{"compound": "interstitial H at the coincidence interface of Al-terminated θ-CuAl2(001) with two sheets of graphene", "system": "solute coverage of one atom per 1.08 nm², surface unit cells matched 3:20, relative rotation 15°, 3.5% and -0.4% strain on graphene", "method": "r²SCAN+rVV10", "remark": "not checked against measurements; an idealized interface, with no sites tried inside the graphene", "free surface segregation energy, bulk CuAl2 interstitial site → CuAl2 fracture surface (negative when surface-bound) [eV]": -0.49}
{"compound": "substitutional N_O defect at the (010) 180° domain wall of Pca2_1 Hf0.5Zr0.5O2", "system": "with the tetragonal pattern reversed and the polar layers in register, which is locally Pbca, cations ordered in planes that alternate along c, at +1% biaxial strain across the polar axis, charge -1, defect at (0.25, 0.25, 0.25) of the non-polar parent's cell, 4-fold O site, one defect per 53 Å² of wall, wall moving with oxygen crossing the cation plane", "method": "LDA on r²SCAN+rVV10 geometries", "remark": "not checked against measurements; uncorrected for its images' field, which can attract the wall", "energy barrier for the DW to step through the point defect, easy direction of motion [eV]": 0.801, "migration barrier for the domain-wall step through the defect, harder direction [eV]": 0.805, "overall barrier to wall passage through the defect, lower-barrier direction [eV]": 0.862, "largest overall uphill energy for the domain wall to get past the defect, harder of the two directions [eV]": 0.875}
{"compound": "C", "space_group": "Fd-3m", "system": "Sc on C's site, in its lowest form at each charge", "method": "DFT (r2SCAN)", "remark": "the spin is unsure", "minimum eigenvalue of the elastic dipole tensor P(q = +1), electron chemical potential at the VBM (positive for a defect that expands the host) [eV]": 24.1, "second-largest principal value of the elastic dipole tensor P_ij at q = +1 with the Fermi level at the valence band edge (positive sign for expansion) [eV]": 31.8, "maximum eigenvalue of the elastic dipole tensor P_ij for q = +1 and E_F = E_VBM (positive = expansive) [eV]": 53.1}
{"compound": "polar orthorhombic (Pca21) HfO2 with Lu on 6.25% of the cation sites and Nb on 6.25% of the cation sites", "system": "stress-free, one quasi-random Hf28Lu2Nb2O64 cell", "method": "hybrid DFT (HSE06)", "remark": "not checked against measurements", "average high-frequency dielectric constant ε_∞": 4.48}
{"compound": "isolated neutral Mg–K atom pair", "system": "lowest electronic state found, relative to the separated-atom limit", "method": "scalar-relativistic CCSD(T)", "remark": "not checked against measurements", "energy relative to the separated atoms at R = 0.125 Å [eV]": 11418.0, "energy relative to the separated atoms at R = 0.15 Å [eV]": 8347.7, "energy relative to the separated atoms at R = 0.2 Å [eV]": 4832.5, "energy relative to the separated atoms at R = 0.25 Å [eV]": 3035.4, "energy relative to the separated atoms at R = 0.3 Å [eV]": 2048.8, "energy relative to the separated atoms at R = 0.35 Å [eV]": 1471.9}
{"compound": "non-crystalline In–Ga–Zn oxide with [In]:[Ga]:[Zn] = 1:1:4", "system": "Zn atom (bonded to 4 O; 2.58 Å from the defect) at interstitial H (charge +1; as a hydroxyl; nearest metals Ga at 2.4 Å, Zn at 2.6 Å, In at 2.6 Å, Ga at 3.1 Å and Ga at 3.5 Å)", "method": "DFT (r2SCAN)", "remark": "such values missed their lab check; a learned potential made the glass", "zinc-67 quadrupolar coupling C_Q [MHz]": -21.7, "EFG tensor asymmetry": 0.24}
{"compound": "H–Si(110) (one Si–H bond per surface Si)", "system": "band of the Mo-Cl stretch of Cl bonded to Mo (mixed with the motion of the slab's own bonds; one mode per cell) at the reacting site after the step Si-H* + MoO2Cl2 → Si-MoO2Cl* + HCl, 1.3 nm² surface cell", "method": "DFT (PBEsol)", "remark": "the product may have lower forms", "wave number (harmonic) [1/cm]": 442}
{"compound": "SrAg5", "space_group": "P6/mmm", "system": "r2SCAN structure", "method": "r²SCAN+SOC + Boltzmann transport with a constant mean free path", "remark": "the same calculation in r2SCAN missed its lab check", "ordinary low-field Hall coefficient R_H for B ∥ a at 295 K (negative for electrons) [×10⁻¹⁰ m³/C]": -1.56, "R_H (ordinary, B → 0, B ∥ c, T = 295 K, negative if electron-like) [×10⁻¹⁰ m³/C]": -3.13, "ordinary R_H at 295 K (low-field limit, directional average, negative if electron-like) [×10⁻¹⁰ m³/C]": -2.08}
{"compound": "bare (-111)-oriented monoclinic HfO2 surface", "system": "one impact of a neutral 50 eV Ar atom, incident along the normal, aimed at a point 0.1 Å from the highest Hf atom, on a line that passes 1.69 Å from O at the top and 0.10 Å from Hf 0.9 Å below the top, slab at 0 K, depths below the host's highest atom, negative above it", "method": "r²SCAN molecular dynamics", "remark": "the pseudopotentials make the closest collision's repulsion too high; one trajectory, not a mean", "potential energy gained by the system at time 0.8 fs [eV]": -0.02, "potential energy gained by the system at time 5 fs [eV]": -0.03, "potential energy gained by the system at time 9.2 fs [eV]": 0.06, "potential energy gained by the system at time 13.4 fs [eV]": 0.98, "potential energy gained by the system at time 17.7 fs [eV]": 8.55, "potential energy gained by the system at time 22.8 fs [eV]": 41.36}
{"compound": "CH3CCH3(ads) → CH3CCH2(ads) + H(ads) on TiN(100) with mixed N/Ti termination", "method": "optB88-vdW//rev-vdW-DF2", "remark": "not checked against measurements", "reaction energy for separately adsorbed reactants and products [eV]": 0.20}
{"compound": "Ir(111)-(2×2) with 0.25 ML of O in fcc sites", "system": "surface Ir atom (bonded to 9 Ir, and to Cl of the adsorbate; 1.2 Å below the adsorbate-free surface's top heavy atom; one of 2 alike) beside intact adsorbed TaCl5, adsorption density 0.98 nm⁻²", "method": "r²SCAN ΔSCF on r²SCAN+rVV10 geometries", "remark": "its lab check passed, but had no case like this; at best metastable, as a reacted form is lower; a bond of the surface opens", "iridium 4f7/2 electron binding energy below the Fermi level after calibration against a single experimental peak [eV]": 60.49, "Ir 4f7/2 CLS relative to the substrate component [eV]": -0.32, "initial-state part of BE(Ir 4f7/2) − BE(substrate Ir 4f7/2) [eV]": -0.37, "final-state contribution to the Ir 4f7/2 core-level shift relative to the substrate peak [eV]": 0.05}
{"compound": "cubic Mo", "space_group": "Im-3m", "system": "free-standing (110) slab, 1.78 nm thick,, slab of 8 atomic layers, ordered H adlayer (7.1 atoms/nm²) on the top surface, 300 K, transport along [1-1-1]", "method": "RPBE on rescaled r²SCAN geometries", "remark": "not checked against measurements", "ballistic conductance per unit width [G₀/nm]": 28.3, "Sharvin conductance per unit cross section G_Sh/A [×10¹⁵ S/m²]": 1.22, "ballistic G/A as a fraction of the bulk value": 1.00, "electrical conductivity normalized to the bulk value for the same constant relaxation time": 0.737, "ballistic conductance relative to the clean film along the same crystal direction": 0.927}